At the B2GP-PLYP-D3(BJ)//ωB97X-D3(BJ) level, the gas-phase ion-pair formation e⁻ + SiH3Me → SiH3⁺ + CH3⁻ + e⁻ (remark: not checked against measurements) shows a thermochemical threshold E_th(0 K) of 11.74 eV.
According to RPBE//r2SCAN+rVV10, the reaction O-Hf(C5H5)(NMe2)2* → O-HfH(C5H5)(NMe2)* + MeN=CH2 (β-hydride elimination; following O-H* + HfCp(NMe2)3 → O-Hf(C5H5)(NMe2)2* + HNMe2; the grafted Hf is bonded to one O of the surface) on α-cristobalite SiO₂(101) with single silanols (one OH per surface Si) at 4.9 per nm² (surface cell area 1.63 nm²) (remark: not checked against measurements) has an energy change of reaction, final state = separated products of 1.43 eV, a ΔE_r at the best site identified, products at infinite separation of 1.40 eV, a reaction energy ΔE before by-product desorption, products adsorbed of 1.26 eV and an E_des of the gaseous product of 0.17 eV.
At the r2SCAN+rVV10 level, MoF6 adsorbed on a full inhibitor layer of acetylacetone (enol) (bound by Hacac → C5H7O2* + ½ H2; 2.7 per nm²) on bare tungsten(110) (1.48 nm² surface unit cell) (remark: not checked against measurements; it binds more strongly between the inhibitors; the adsorbed precursor is ionized, so this holds only at about one per cell) shows a molecular ΔE_ads (negative for binding) of -1.43 eV.
At the HSE06 on r2SCAN+rVV10 geometries level, Ge:Hf₀.₅Zr₀.₅O₂ in the antipolar Pbca phase, 6.25 cation% Ge (epitaxial constraint: polar phase (001), biaxial strain +2%, orientation of lowest energy for this phase, 1 SQS, Hf₁₅Zr₁₅Ge₂O₆₄) (remark: not checked against measurements) shows a highest occupied electronic level measured from that of the polar Pca2_1 film, with energies lined up at the anions of 0.19 eV and a conduction-band offset relative to the polar Pca21 film (anion-aligned) of -0.55 eV.